Relaxed structures from a DFT study of interstitial O near the interface of SiO2 on 4H-SiC(11-20)

They can include metastable forms and reference structures, such as a clean host or a free molecule. Learned potentials proposed many of the starting structures, and made any amorphous part.

A periodic cell (C160H8O115Si212, charge -1, net moment 1 μB), relaxed in HSE06:
495
Lattice="10.6618 10.0772 0 -10.6618 10.0772 0 0.455 0.5969 26.1351" pbc="T T T"
C -2.559 12.179 0.544
C -4.253 9.509 0.63
C 6.415 9.516 0.635
Si -7.862 10.227 0.644
Si 2.795 10.227 0.639
C 2.826 12.149 0.599
C -7.842 12.152 0.614
C 8.103 12.186 0.555
Si 4.578 5.186 0.735
C -6.114 7.07 0.672
C 4.546 7.074 0.671
Si -4.321 7.611 0.68
Si 6.341 7.618 0.688
Si -2.551 10.279 0.734
Si 8.116 10.283 0.747
Si 4.57 15.258 0.737
Si 1.022 2.636 0.802
C 0.933 4.531 0.809
C -4.327 4.589 0.841
Si -0.741 5.349 0.812
C -0.616 7.217 0.761
C -9.58 9.514 0.782
C 1.072 9.511 0.766
Si 1.024 12.71 0.775
Si -4.33 12.803 0.78
Si 6.331 12.797 0.789
C 0.936 14.606 0.793
C -4.318 14.673 0.825
Si -0.738 15.429 0.799
C -0.608 17.298 0.773
Si 1.167 7.668 0.917
Si 1.176 17.747 0.918
Si -1.643 12.802 2.146
Si 0.126 0.17 2.247
Si -1.644 2.725 2.158
C -3.392 7.102 2.237
C 7.272 7.105 2.242
Si -1.618 7.768 2.249
C -6.986 9.613 2.212
C 3.671 9.614 2.208
C -1.651 9.654 2.246
Si -5.214 10.222 2.175
Si 0.121 10.247 2.234
Si 5.446 10.222 2.173
Si -6.964 12.743 2.201
Si 3.696 12.74 2.195
C 0.115 2.054 2.288
C 3.687 4.55 2.255
C -1.636 4.616 2.289
Si -3.413 5.22 2.327
Si 1.914 5.161 2.308
Si -6.941 7.709 2.262
Si 3.718 7.71 2.26
C 9.016 9.656 2.255
C -5.2 12.111 2.268
C 0.118 12.13 2.268
C 5.458 12.11 2.273
C 3.684 14.624 2.254
C -1.634 14.694 2.278
Si 1.912 15.235 2.3
Si -3.411 15.299 2.316
Si -1.615 17.846 2.255
C 1.983 7.031 2.394
C 1.988 17.104 2.393
C -4.306 9.614 3.736
C 6.355 9.614 3.734
C 2.79 12.134 3.746
C -2.53 12.163 3.728
C 8.13 12.163 3.735
Si 1.012 2.679 3.811
C -4.314 4.569 3.826
C 1.017 4.56 3.834
Si -0.75 5.212 3.82
Si 4.58 5.198 3.79
C -6.047 7.097 3.785
C -0.746 7.113 3.795
C 4.613 7.098 3.783
Si -4.282 7.73 3.775
Si 1.035 7.719 3.837
Si 6.38 7.73 3.775
C -9.633 9.607 3.78
C 1.024 9.608 3.772
Si -7.861 10.242 3.76
Si 2.797 10.243 3.755
Si -2.537 10.271 3.77
Si 8.125 10.271 3.774
C -7.869 12.135 3.753
Si -4.312 12.757 3.789
Si 1.01 12.755 3.799
Si 6.348 12.757 3.793
C -4.312 14.647 3.82
C 1.016 14.636 3.827
Si -0.751 15.288 3.813
Si 4.578 15.274 3.791
C -0.743 17.189 3.798
Si 1.037 17.794 3.837
Si 0.133 0.167 5.318
C 0.126 2.058 5.338
Si -1.646 2.693 5.301
C -1.643 4.58 5.34
C 3.688 4.573 5.323
Si -3.418 5.208 5.343
Si 1.915 5.203 5.348
C -3.406 7.104 5.317
C 7.256 7.103 5.314
Si -6.96 7.723 5.314
Si -1.637 7.734 5.324
Si 3.7 7.723 5.312
C -6.972 9.612 5.3
C -1.65 9.625 5.306
C 3.687 9.613 5.295
C 9.014 9.624 5.309
Si -5.199 10.244 5.291
Si 0.13 10.245 5.313
Si 5.461 10.244 5.287
C -5.2 12.136 5.32
C 0.125 12.135 5.329
C 5.46 12.136 5.32
Si -6.978 12.76 5.299
Si -1.647 12.77 5.295
Si 3.682 12.76 5.295
C 3.687 14.65 5.322
C -1.643 14.656 5.335
Si -3.419 15.284 5.338
Si 1.914 15.279 5.344
Si -1.636 17.81 5.324
C 1.924 7.099 5.357
C 1.926 17.174 5.357
C -6.073 7.101 6.845
C 4.587 7.101 6.841
Si -4.301 7.729 6.847
Si 6.361 7.728 6.84
C -4.311 9.617 6.834
C 6.351 9.617 6.827
Si -7.864 10.245 6.841
Si 2.796 10.246 6.835
Si -2.536 10.251 6.843
Si 8.126 10.251 6.843
C -7.868 12.139 6.837
C -2.538 12.144 6.837
C 2.792 12.14 6.831
C 8.124 12.145 6.841
Si 1.017 2.687 6.87
C -4.308 4.577 6.869
C 1.023 4.575 6.877
Si -0.75 5.211 6.867
Si 4.58 5.207 6.856
C -0.746 7.107 6.857
Si 1.03 7.729 6.874
C -9.64 9.616 6.855
C 1.019 9.617 6.85
Si -4.314 12.764 6.856
Si 1.015 12.764 6.863
Si 6.348 12.765 6.855
C -4.309 14.653 6.865
C 1.023 14.652 6.873
Si -0.75 15.288 6.862
Si 4.58 15.284 6.856
C -0.744 17.184 6.855
Si 1.031 17.805 6.874
C 0.125 2.067 8.408
Si -1.649 2.692 8.386
C -1.64 4.58 8.393
C 3.69 4.575 8.389
Si -3.414 5.212 8.396
Si 1.917 5.209 8.406
C -3.409 7.106 8.379
C 1.921 7.105 8.399
C 7.254 7.105 8.368
Si -6.964 7.727 8.376
Si -1.636 7.732 8.388
Si 3.696 7.727 8.372
C -6.977 9.615 8.377
C -1.649 9.621 8.379
C 3.683 9.616 8.369
C 9.015 9.621 8.377
Si -5.203 10.248 8.377
Si 5.458 10.249 8.367
Si 0.126 10.252 8.388
Si 10.791 10.251 8.392
C -5.205 12.141 8.392
C 0.123 12.145 8.402
C 5.456 12.143 8.387
Si -6.982 12.764 8.377
Si -1.651 12.77 8.382
Si 3.679 12.765 8.37
C -1.641 14.657 8.388
C 3.691 14.654 8.388
Si -3.415 15.287 8.391
Si 1.917 15.286 8.403
C 1.924 17.182 8.399
Si -1.635 17.808 8.384
C -4.3 4.581 9.928
C 1.03 4.58 9.942
Si -0.744 5.212 9.922
Si 4.585 5.207 9.922
C -6.066 7.101 9.896
C -0.738 7.107 9.917
C 4.593 7.101 9.889
Si -4.294 7.732 9.912
Si 1.032 7.733 9.93
Si 6.367 7.731 9.896
C -9.648 9.625 9.929
C -4.317 9.621 9.914
C 1.01 9.625 9.924
C 6.345 9.621 9.896
Si -7.871 10.246 9.917
Si 2.787 10.247 9.907
Si -2.541 10.251 9.914
Si 8.121 10.251 9.911
C -7.875 12.138 9.902
C -2.545 12.145 9.917
C 2.783 12.139 9.892
C 8.118 12.146 9.921
Si -4.32 12.768 9.934
Si 1.01 12.77 9.945
Si 6.343 12.769 9.928
C -4.303 14.655 9.923
C 1.03 14.657 9.937
Si -0.744 15.29 9.916
Si 4.586 15.285 9.922
C -0.734 17.185 9.91
Si 1.035 17.81 9.93
Si 1.013 2.692 9.953
C -3.379 7.11 11.436
C 7.284 7.109 11.408
Si -6.955 7.718 11.424
Si 3.705 7.718 11.417
C -1.658 9.626 11.446
C 3.674 9.61 11.437
C 9.007 9.628 11.442
Si 5.439 10.259 11.426
Si -6.994 12.762 11.433
Si 3.665 12.763 11.421
C -1.627 14.661 11.443
Si -3.404 15.291 11.449
Si -1.609 17.817 11.445
C 0.111 2.085 11.51
Si -1.66 2.695 11.46
C -1.626 4.583 11.45
C 3.697 4.567 11.454
Si -3.402 5.214 11.457
Si 1.932 5.214 11.474
C 1.931 7.108 11.453
Si -1.609 7.739 11.456
C -6.983 9.608 11.452
Si -5.22 10.257 11.451
Si 0.115 10.263 11.465
Si 10.781 10.262 11.471
C -5.218 12.148 11.475
C 0.106 12.162 11.501
C 5.44 12.151 11.46
Si -1.662 12.774 11.454
C 3.697 14.645 11.452
Si 1.931 15.293 11.47
C 1.935 17.186 11.453
C -6.009 7.042 12.891
C 4.653 7.045 12.877
Si -4.277 7.745 12.947
Si 6.387 7.749 12.912
C 6.3 9.64 12.942
C -7.925 12.119 12.911
C 2.725 12.119 12.891
C -4.282 4.579 13.004
C 1.084 4.626 13.044
Si -0.708 5.234 12.965
Si 4.603 5.169 12.995
C -0.703 7.116 12.995
Si 1.079 7.748 13.007
C -4.358 9.636 12.981
C 0.992 9.623 12.992
Si -7.896 10.239 12.988
Si -2.579 10.233 12.979
Si 2.754 10.239 12.968
Si 8.079 10.232 12.974
C -2.578 12.129 12.983
C 8.082 12.131 12.988
Si -4.331 12.774 13.031
Si 6.329 12.774 13.013
C -4.281 14.655 12.996
C 1.083 14.705 13.036
Si 4.599 15.242 12.995
Si -0.709 15.318 12.955
C -0.7 17.199 12.978
Si 1.076 17.827 13.004
C 1 19.704 13.001
Si 1.018 2.728 13.063
Si 1.011 12.808 13.051
Si -1.686 2.733 14.441
C 7.268 7.18 14.429
Si -6.803 7.69 14.39
Si 3.874 7.7 14.382
C 8.987 9.565 14.449
Si -7.087 12.686 14.433
Si 3.561 12.686 14.408
Si -1.684 12.82 14.428
C -1.625 4.613 14.468
Si -3.374 5.305 14.483
C -3.398 7.164 14.489
C 2.088 7.213 14.522
Si -1.638 7.703 14.518
C -6.947 9.531 14.483
C 3.697 9.539 14.453
C -1.675 9.56 14.456
Si 0.035 10.22 14.498
Si 5.422 10.25 14.513
Si 10.694 10.221 14.504
C 5.343 12.139 14.516
C -1.622 14.698 14.455
Si -3.369 15.405 14.465
C 2.078 17.292 14.524
Si -1.64 17.785 14.503
C 0.061 2.043 14.591
C 3.734 4.51 14.581
Si 2.002 5.337 14.59
Si -5.216 10.23 14.573
C -5.301 12.129 14.562
C 0.059 12.119 14.579
C 3.724 14.585 14.574
Si 1.993 15.413 14.585
H -2.166 9.938 15.36
H 8.491 9.926 15.358
H -7.785 12.174 15.628
H 2.877 12.17 15.608
O -5.9 7.271 15.721
O 4.796 7.314 15.697
O 6.196 9.541 15.745
O -4.231 5.01 15.839
O 0.964 5.063 15.809
O -0.964 6.92 15.839
O -7.6 9.48 15.79
O -4.46 9.467 15.821
O 0.561 9.459 15.842
O 3.053 9.493 15.767
O 5.481 12.766 15.819
O -4.21 15.089 15.816
O 0.966 15.133 15.806
O -0.93 17.005 15.799
O 0.566 19.547 15.849
Si -0.642 5.312 15.903
Si 6.339 7.901 15.91
O -2.205 12.425 15.946
O -5.192 12.779 15.859
Si -0.642 15.4 15.894
O 0.336 2.436 15.978
Si -4.366 7.823 15.961
Si 1.792 8.411 15.954
O 8.46 12.424 15.964
O 0.334 12.507 15.967
Si 4.995 14.348 15.968
Si -5.648 14.379 15.979
Si 1.784 18.489 15.963
Si -0.97 2.803 16.946
Si -0.975 12.893 16.924
O -1.049 4.425 17.207
O 7.173 7.675 17.214
O -1.043 14.505 17.19
O 1.658 7.612 17.341
O 4.423 4.654 17.419
O -3.722 7.481 17.413
O 4.38 14.639 17.414
O 1.68 17.702 17.356
O -0.962 2.07 18.347
O -0.981 12.154 18.323
O -3.356 16.173 18.792
Si 7.233 7.744 18.945
Si -3.506 8.083 18.915
Si 1.671 7.781 18.951
O 5.793 8.604 18.992
O 8.669 8.604 18.982
O -2.1 8.882 18.988
Si -6.233 14.303 18.965
Si 4.584 14.333 18.979
Si 1.724 17.852 18.966
O -7.131 12.979 19.083
O -4.813 8.988 19.17
O -7.39 8.129 19.253
O 3.179 8.149 19.285
O 0.54 8.873 19.321
O 3.94 12.921 19.328
O 6.149 14.32 19.344
O 0.621 18.923 19.422
O -4.776 13.968 19.508
O 4.093 10.448 19.64
O -6.759 10.53 19.645
O 1.373 6.443 19.83
Si 4.487 8.904 19.835
O 1.468 16.48 19.802
O 3.75 5.36 19.874
Si -6.247 9.049 19.891
Si 9.308 12.088 19.913
Si -1.281 12.222 19.906
O 3.86 15.462 19.853
Si -0.873 9.218 20.005
Si -0.877 19.132 20.033
O -3.437 7.023 20.125
Si -7.39 11.864 20.199
O 7.772 12.483 20.158
O -2.788 12.608 20.238
Si 3.421 11.733 20.262
O 1.807 11.859 20.297
O 1.679 1.757 20.413
O 9.593 10.611 20.412
O -0.966 10.752 20.446
O 7.216 7.567 20.667
O -0.327 13.263 20.675
Si 6.897 13.728 20.651
Si -3.763 13.784 20.734
O -0.496 3.066 20.784
Si 2.447 5.662 20.776
Si 2.55 15.734 20.754
O -2.972 15.095 21.197
Si 0.992 2.879 21.349
O 1.748 4.309 21.31
O -2.919 4.835 21.333
Si 1.129 12.959 21.279
O 1.938 14.357 21.313
O -0.97 8.441 21.409
O 4.581 8.546 21.412
O -6.092 8.657 21.449
O -0.886 18.416 21.484
Si -3.47 6.324 21.582
O -6.792 12.143 21.667
O 3.772 11.82 21.837
O 5.836 13.298 21.769
Si -3.493 16.513 21.764
O 2.999 6.522 22.04
O 3.046 16.64 22.01
O -4.559 13.355 22.057
O -4.982 6.378 22.167
O 5.651 6.298 22.356
Si 4.384 7.304 22.414
Si -6.252 7.355 22.393
O -2.532 6.976 22.726
Si -5.594 12.341 22.708
Si 5.042 12.264 22.698
Si -1.693 8.348 22.837
O 1.064 12.369 22.796
O 1.043 2.293 22.865
Si -1.652 18.359 22.89
O -4.82 10.971 23.037
O 5.948 10.991 23.031
O -2.485 16.969 22.972
O -2.718 9.543 23.174
O 8.014 9.517 23.207
O -6.278 7.862 23.926
O 4.326 7.893 23.919
O -0.544 8.28 23.984
Si -3.51 10.715 23.951
Si 7.232 10.702 23.963
O -2.602 12.058 23.981
O 8.114 12.07 23.977
O -0.483 18.349 24.024
O -0.619 3.77 24.089
O -6.177 12.939 24.08
O 4.552 12.974 24.056
O -0.625 13.792 24.057
Si 0.86 3.143 24.214
Si 0.87 13.192 24.167
O 2.211 4.045 24.397
O 2.228 14.091 24.363
O -3.063 4.537 24.476
O -3.06 14.601 24.477
Si -2.009 3.283 24.784
Si -2.019 13.343 24.771
Si 3.646 13.732 25.134
Si 3.628 3.665 25.157
Si -6.71 8.338 25.395
Si 3.942 8.343 25.396
Si -0.364 8.969 25.426
O -4.201 10.447 25.419
O 6.493 10.465 25.42
Si -0.348 19.057 25.446
Si -2.89 5.776 25.536
O -3.216 7.395 25.492
O 7.457 7.409 25.516
O -6.802 9.973 25.508
O 3.864 9.98 25.508
Si -2.876 15.866 25.506
O 4.322 5.083 25.561
O 0.96 9.945 25.559
O -1.519 10.094 25.558
O 9.155 10.106 25.571
O 0.775 12.522 25.645
O 4.323 15.157 25.555
O 0.972 20.036 25.579
O 0.758 2.456 25.678
O -1.283 5.641 25.713
O 2.46 7.735 25.741
O -1.268 15.717 25.692
O 2.467 17.815 25.735
H -4.651 12.955 25.756
H 6.018 12.955 25.759
H 1.911 5.523 26.071
H 1.916 15.601 26.057

A periodic cell (C160H8O115Si212, charge -2), relaxed in HSE06:
495
Lattice="10.6618 10.0772 0 -10.6618 10.0772 0 0.455 0.5969 26.1351" pbc="T T T"
C -2.544 12.166 0.55
C -4.251 9.503 0.63
Si -7.872 10.227 0.636
Si 2.805 10.222 0.632
C 2.838 12.147 0.605
C -7.84 12.152 0.608
C 8.1 12.197 0.568
Si 4.634 5.191 0.697
C -6.107 7.07 0.677
C 4.559 7.089 0.66
Si -4.315 7.61 0.683
Si 6.363 7.645 0.725
C 6.412 9.546 0.685
Si -2.552 10.281 0.736
Si -4.308 12.874 0.726
C -4.284 14.727 0.723
Si 4.576 15.261 0.741
Si 1.028 2.634 0.802
C 0.938 4.529 0.807
Si -0.733 5.346 0.814
C -0.607 7.212 0.767
C -9.592 9.512 0.761
C 1.079 9.509 0.767
Si 8.118 10.294 0.773
Si 1.036 12.717 0.787
Si 6.331 12.801 0.801
C 0.948 14.608 0.803
Si -0.743 15.427 0.774
C -0.62 17.299 0.767
C -4.321 4.593 0.852
Si 1.178 7.666 0.915
Si 1.155 17.746 0.895
Si -1.642 12.809 2.132
Si 0.123 0.167 2.236
Si -1.641 2.727 2.159
C 3.7 4.559 2.234
C -3.385 7.102 2.242
Si 3.73 7.708 2.247
C -6.984 9.619 2.205
C 3.674 9.616 2.211
C -1.646 9.65 2.248
Si -5.21 10.242 2.158
Si 0.125 10.249 2.233
Si 5.451 10.231 2.196
C -5.182 12.13 2.241
Si 3.7 12.744 2.2
Si -6.945 12.755 2.184
Si -3.418 15.306 2.231
Si -1.616 17.845 2.248
C 0.118 2.054 2.289
C -1.631 4.618 2.295
Si -3.407 5.222 2.332
Si 1.932 5.161 2.297
C 7.274 7.118 2.279
Si -6.945 7.715 2.258
Si -1.612 7.768 2.251
C 9.018 9.66 2.278
C 0.124 12.131 2.275
C 5.459 12.119 2.29
C 3.687 14.628 2.26
C -1.633 14.696 2.266
Si 1.913 15.242 2.298
C 1.991 7.032 2.394
C 1.986 17.112 2.383
C -4.305 9.62 3.729
Si -7.858 10.248 3.75
C -7.861 12.14 3.744
C -2.524 12.165 3.726
C 8.132 12.166 3.743
Si 1.02 2.68 3.804
C -4.311 4.573 3.834
C 1.025 4.561 3.83
Si -0.742 5.213 3.819
Si 4.592 5.198 3.768
C -6.046 7.101 3.785
C -0.74 7.113 3.799
C 4.616 7.1 3.783
Si -4.281 7.737 3.771
Si 1.041 7.719 3.833
Si 6.386 7.73 3.786
C -9.628 9.61 3.777
C 1.027 9.608 3.775
C 6.356 9.619 3.757
Si 2.799 10.243 3.752
Si -2.535 10.277 3.764
Si 8.127 10.271 3.784
C 2.792 12.136 3.753
Si -4.306 12.77 3.764
Si 1.011 12.759 3.799
Si 6.352 12.761 3.8
C 1.017 14.639 3.828
C -4.3 14.655 3.792
Si -0.757 15.29 3.796
Si 4.58 15.278 3.79
C -0.74 17.191 3.801
Si 1.037 17.796 3.828
Si 0.136 0.167 5.312
C 0.131 2.059 5.337
Si -1.642 2.693 5.301
C -1.639 4.581 5.344
C 3.695 4.575 5.316
Si -3.415 5.211 5.344
Si 1.922 5.203 5.34
C -3.405 7.107 5.318
C 7.259 7.104 5.33
Si -6.96 7.726 5.31
Si -1.635 7.736 5.321
Si 3.704 7.723 5.305
C -6.969 9.615 5.297
C -1.648 9.626 5.307
C 3.688 9.614 5.299
C 9.018 9.625 5.32
Si -5.196 10.25 5.28
Si 0.132 10.247 5.309
Si 5.463 10.245 5.295
C -5.194 12.14 5.311
C 0.127 12.136 5.332
C 5.461 12.139 5.331
Si -6.971 12.763 5.287
Si -1.647 12.773 5.287
Si 3.684 12.761 5.296
C -1.641 14.658 5.331
C 3.688 14.652 5.326
Si -3.417 15.285 5.315
Si 1.913 15.282 5.339
Si -1.634 17.809 5.321
C 1.926 7.099 5.358
C 1.928 17.177 5.356
Si 4.584 5.205 6.845
C -6.072 7.102 6.846
C 4.589 7.101 6.842
Si -4.3 7.731 6.843
Si 6.363 7.727 6.844
C -4.31 9.618 6.832
C 6.352 9.617 6.84
Si -7.861 10.246 6.834
Si 2.796 10.245 6.833
Si 8.129 10.25 6.846
Si -2.535 10.252 6.839
C -7.864 12.14 6.834
C -2.536 12.145 6.838
C 2.793 12.14 6.837
C 8.126 12.145 6.847
Si -4.312 12.766 6.845
Si 1.021 2.686 6.865
C -4.306 4.578 6.874
C 1.027 4.575 6.876
Si -0.746 5.211 6.865
C -0.744 7.107 6.86
Si 1.031 7.728 6.869
C -9.637 9.616 6.856
C 1.019 9.617 6.853
Si 1.016 12.765 6.861
Si 6.35 12.766 6.859
C -4.305 14.653 6.858
C 1.024 14.652 6.875
Si -0.751 15.287 6.855
Si 4.581 15.285 6.855
C -0.741 17.183 6.86
Si 1.033 17.805 6.87
C 0.127 2.065 8.409
Si -1.648 2.69 8.386
C -1.639 4.579 8.396
C 3.692 4.574 8.386
Si -3.413 5.211 8.396
Si 1.918 5.207 8.401
C -3.409 7.106 8.382
C 1.921 7.103 8.4
C 7.255 7.103 8.378
Si -6.964 7.726 8.374
Si -1.636 7.731 8.386
Si 3.697 7.725 8.367
C -6.976 9.614 8.378
C -1.649 9.62 8.38
C 3.683 9.614 8.373
C 9.017 9.619 8.385
Si -5.201 10.247 8.372
Si 5.459 10.247 8.371
Si 0.126 10.251 8.385
C -5.203 12.141 8.389
C 0.124 12.144 8.405
C 5.457 12.142 8.395
Si -6.98 12.763 8.37
Si -1.651 12.768 8.379
Si 3.68 12.764 8.371
C -1.64 14.656 8.389
C 3.691 14.653 8.392
Si -3.415 15.285 8.383
Si 1.917 15.285 8.401
C 1.924 17.181 8.402
Si -1.633 17.806 8.384
Si 0.131 20.326 8.389
C -4.301 4.578 9.933
C 1.03 4.576 9.942
Si -0.744 5.209 9.921
Si 4.585 5.204 9.917
C -6.068 7.099 9.9
C -0.739 7.104 9.92
C 4.593 7.098 9.889
Si -4.295 7.729 9.91
Si 1.031 7.73 9.925
Si 6.367 7.727 9.899
C -9.647 9.622 9.932
C -4.317 9.619 9.915
C 1.01 9.623 9.926
C 6.346 9.618 9.908
Si -7.87 10.243 9.914
Si -2.542 10.248 9.912
Si 2.787 10.244 9.906
Si 8.123 10.248 9.913
C -7.874 12.135 9.902
C -2.545 12.143 9.921
C 2.784 12.137 9.898
C 8.119 12.143 9.926
Si -4.32 12.764 9.93
Si 1.01 12.768 9.945
Si 6.343 12.766 9.932
C -4.302 14.652 9.924
C 1.03 14.655 9.941
Si -0.745 15.287 9.914
Si 4.586 15.283 9.923
C -0.734 17.181 9.917
Si 1.036 17.807 9.93
Si 1.014 2.689 9.95
C -3.382 7.106 11.438
C 7.284 7.104 11.419
Si -6.955 7.714 11.427
Si 3.701 7.714 11.409
C -1.659 9.622 11.448
C 3.673 9.605 11.441
C 9.007 9.623 11.448
Si -5.22 10.252 11.45
Si 5.438 10.254 11.433
Si -6.995 12.757 11.43
Si 3.665 12.759 11.425
C -1.628 14.657 11.446
Si -3.405 15.285 11.448
Si -1.609 17.813 11.448
C 0.111 2.08 11.513
Si -1.66 2.69 11.463
C -1.628 4.578 11.454
C 3.695 4.562 11.454
Si -3.404 5.209 11.46
Si 1.929 5.209 11.472
C 1.927 7.104 11.451
Si -1.612 7.735 11.454
C -6.983 9.604 11.454
Si 0.114 10.26 11.463
C -5.219 12.144 11.476
C 5.441 12.146 11.47
C 0.106 12.159 11.505
Si -1.663 12.769 11.456
C 3.697 14.641 11.458
Si 1.931 15.289 11.472
C 1.933 17.182 11.46
Si 0.121 20.335 11.471
C -6.01 7.037 12.898
C 4.648 7.037 12.87
Si -4.277 7.74 12.948
Si 6.381 7.742 12.916
C -7.926 12.113 12.912
C 2.726 12.115 12.899
C -4.284 4.571 13.011
C 1.081 4.619 13.044
Si -0.712 5.226 12.968
Si 4.597 5.161 12.993
C -0.709 7.109 12.995
Si 1.069 7.743 12.998
C -4.359 9.631 12.984
C 0.99 9.621 12.994
C 6.3 9.632 12.956
Si -7.895 10.233 12.988
Si -2.58 10.226 12.98
Si 2.753 10.236 12.968
Si 8.08 10.228 12.975
C -2.579 12.124 12.991
C 8.083 12.124 12.994
Si -4.334 12.766 13.031
Si 6.328 12.766 13.022
C -4.285 14.648 12.999
C 1.081 14.701 13.042
Si 4.598 15.237 13.001
Si -0.711 15.311 12.957
C -0.703 17.192 12.989
Si 1.078 17.822 13.01
C 1.001 19.697 13.004
Si 1.016 2.72 13.065
Si 1.01 12.804 13.053
Si -1.685 2.723 14.449
C 7.258 7.166 14.448
Si -6.799 7.685 14.397
Si 3.845 7.689 14.356
Si -7.09 12.68 14.433
Si 3.562 12.677 14.417
Si -1.687 12.813 14.437
C -1.627 4.602 14.475
Si -3.376 5.297 14.488
C -3.397 7.157 14.491
C 2.069 7.207 14.511
Si -1.637 7.692 14.522
C -6.946 9.527 14.486
C 3.697 9.529 14.455
C -1.675 9.552 14.459
C 8.984 9.558 14.454
Si 0.031 10.22 14.497
Si 5.425 10.232 14.528
Si 10.696 10.212 14.505
C 5.346 12.124 14.534
C -1.627 14.693 14.459
Si -3.377 15.386 14.466
C 2.081 17.288 14.534
Si -1.646 17.781 14.504
C 0.061 2.032 14.597
C 3.728 4.505 14.582
Si 1.992 5.327 14.587
Si -5.215 10.224 14.576
C -5.304 12.126 14.566
C 0.057 12.12 14.585
C 3.722 14.576 14.584
Si 1.992 15.409 14.591
H -2.167 9.93 15.363
H 8.49 9.929 15.359
H -7.787 12.171 15.629
H 2.877 12.159 15.617
O -5.894 7.27 15.73
O 4.748 7.276 15.677
O -4.233 5.001 15.844
O 0.962 5.048 15.811
O -0.964 6.901 15.841
O -7.602 9.483 15.792
O -4.455 9.463 15.823
O 0.56 9.466 15.842
O 3.052 9.477 15.767
O 6.184 9.489 15.769
O 5.478 12.757 15.835
O -4.22 15.087 15.824
O 0.954 15.144 15.811
O -0.968 17.006 15.824
Si -0.645 5.291 15.914
Si 6.278 7.846 15.89
Si 1.78 8.406 15.942
O -5.194 12.779 15.862
Si -0.653 15.402 15.894
O 0.561 19.533 15.851
O 0.335 2.413 15.989
Si -4.355 7.818 15.966
O -2.201 12.425 15.961
O 8.46 12.404 15.969
O 0.334 12.519 15.971
Si 4.992 14.341 15.982
Si -5.664 14.374 15.988
Si 1.79 18.486 15.974
Si -0.97 12.901 16.937
Si -0.971 2.768 16.964
O -1.044 4.394 17.216
O -1.065 14.519 17.195
O 6.937 7.529 17.3
O 1.627 7.599 17.316
O 4.411 4.66 17.428
O -3.682 7.472 17.403
O 4.381 14.637 17.429
O 1.694 17.709 17.37
O -0.948 12.191 18.346
O -0.976 2.007 18.352
Si 1.703 7.752 18.924
Si 6.988 7.948 18.871
Si -3.48 8.055 18.919
O -2.071 8.862 18.998
Si -6.223 14.298 18.979
Si 4.583 14.324 18.996
Si 1.669 17.851 18.987
O -4.826 8.912 19.147
O 5.825 9.067 19.112
O -7.069 12.941 19.082
O 3.272 8.013 19.162
O 8.513 8.395 19.159
O -7.463 8.179 19.32
O 0.604 8.87 19.341
O 3.996 12.88 19.319
O 6.146 14.341 19.364
O 0.469 18.835 19.383
O -4.727 14.034 19.464
O 3.707 10.401 19.596
O 6.456 6.681 19.697
O -6.685 10.534 19.668
O 1.355 6.415 19.775
Si 4.38 8.977 19.831
O 1.454 16.467 19.804
O 3.699 5.29 19.91
Si -6.24 9.032 19.907
Si 9.26 11.978 19.917
Si -1.279 12.227 19.929
O 3.821 15.423 19.871
Si -0.832 9.208 20.008
O -3.399 6.992 20.122
O 7.739 12.454 20.12
Si -7.359 11.85 20.215
O -2.801 12.596 20.214
Si -0.962 18.974 20.175
Si 3.335 11.775 20.266
O 1.746 12.015 20.284
O 9.447 10.48 20.392
O -0.94 10.749 20.428
O -8.957 11.808 20.4
Si 6.893 13.702 20.655
Si -3.748 13.793 20.726
O -0.527 2.921 20.807
Si 2.379 5.627 20.771
O -0.4 13.293 20.752
Si 2.531 15.757 20.785
O -2.99 15.136 21.169
O 1.655 4.284 21.293
O -2.906 4.798 21.338
Si 1.072 13.034 21.338
Si -3.817 16.537 21.284
Si 0.974 2.814 21.355
O -0.938 8.442 21.414
O 4.471 8.574 21.389
O 1.875 14.428 21.397
O -6.04 8.647 21.457
Si -3.443 6.294 21.584
O -0.809 18.279 21.602
O 7.516 7.828 21.677
O -6.797 12.141 21.691
O 3.775 11.791 21.812
O 5.833 13.266 21.768
O 2.86 6.557 22.014
O -4.566 13.347 22.019
O 3.07 16.668 22.011
O 5.464 6.238 22.136
O -4.956 6.364 22.167
Si 4.274 7.301 22.374
Si -6.218 7.353 22.409
O -2.491 6.947 22.712
Si 5.036 12.233 22.704
Si -5.581 12.344 22.718
Si -1.676 8.334 22.839
O 1.094 12.363 22.815
O 1.054 2.252 22.873
Si -1.911 18.134 22.889
O -4.8 10.977 23.038
O 5.922 10.963 23.067
O -2.728 9.506 23.163
O 7.993 9.463 23.38
O -2.374 16.673 23.553
O -6.244 7.857 23.938
O 4.302 7.854 23.892
O -0.532 8.274 23.988
Si -3.493 10.695 23.955
Si 7.212 10.669 24.014
O -2.551 12.001 23.994
O 8.066 12.07 23.984
O 4.534 12.973 24.041
O -0.611 13.745 24.046
O -0.571 18.353 23.999
O -0.627 3.734 24.082
O -6.167 12.953 24.077
Si 0.856 3.115 24.216
Si 0.881 13.183 24.192
O 2.204 4.025 24.385
O 2.233 14.093 24.382
O -3.059 4.539 24.482
O -3.061 14.498 24.499
Si -2.022 3.263 24.785
Si -2.003 13.317 24.787
Si 3.653 13.731 25.142
Si -2.683 16.058 25.057
Si 3.629 3.673 25.154
Si -6.704 8.337 25.402
Si 3.952 8.332 25.384
Si -0.359 8.961 25.434
O -4.2 10.412 25.412
Si -0.389 19.046 25.39
Si -2.881 5.77 25.545
O -3.207 7.39 25.496
O -6.799 9.971 25.506
O 3.853 9.973 25.49
O 6.467 10.523 25.487
O 4.293 5.099 25.552
O 7.576 7.542 25.623
O 0.961 9.942 25.563
O -1.524 10.069 25.569
O 9.192 10.167 25.611
O 4.338 15.154 25.557
O 0.977 20 25.558
O 0.757 2.446 25.687
O -1.273 5.637 25.714
O 2.465 7.732 25.738
O 0.796 12.51 25.665
O -1.194 15.66 25.653
O 2.481 17.803 25.736
H -4.65 12.921 25.761
H 6.008 12.977 25.772
H 1.915 5.519 26.068
H 1.926 15.598 26.065
